At the DFT-r2SCAN level, Sc2RuZn4 in P4/nmm shows a mean Bader charge (Sc) of 1.50 e, a mean Bader charge (Ru) of -1.04 e and a mean Bader charge (Zn) of -0.49 e.
At the r²SCAN+rVV10 level, trigonal TlInHfBr6 in P-31c shows a mean Bader charge (Tl) of 0.73 e, a mean Bader charge (In) of 0.78 e, a mean Bader charge (Hf) of 2.31 e and a mean Bader charge (Br) of -0.64 e.
According to r²SCAN+U, CrRhSnO6 in P42nm has a mean Bader charge (Cr) of 2.05 e, a mean Bader charge (Rh) of 1.77 e, a mean Bader charge (Sn) of 2.60 e and a mean Bader charge (O) of -1.07 e.
At the r²SCAN+rVV10 level, monoclinic YBiS3 in P21/m shows a mean Bader charge (Y) of 2.03 e, a mean Bader charge (Bi) of 1.33 e and a mean Bader charge (S) of -1.12 e.
According to DFT-r2SCAN, tetragonal SrCrRhP2 in I-4m2 has a mean Bader charge (Sr) of 1.45 e, a mean Bader charge (Cr) of 0.92 e, a mean Bader charge (Rh) of -0.43 e and a mean Bader charge (P) of -0.97 e.
According to DFT-r2SCAN, orthorhombic BaMg2In3 in Cmcm has a mean Bader charge (Ba) of 1.22 e, a mean Bader charge (Mg) of 1.40 e and a mean Bader charge (In) of -1.34 e.
According to r²SCAN+rVV10, trigonal CsNaAsCl6 in P312 has a mean Bader charge (Cs) of 0.90 e, a mean Bader charge (Na) of 0.88 e, a mean Bader charge (As) of 1.56 e and a mean Bader charge (Cl) of -0.56 e.
At the DFT-r2SCAN level, orthorhombic CuMnRhSe4 in Imma shows a mean Bader charge (Cu) of 0.47 e, a mean Bader charge (Mn) of 1.16 e, a mean Bader charge (Rh) of 0.37 e and a mean Bader charge (Se) of -0.50 e.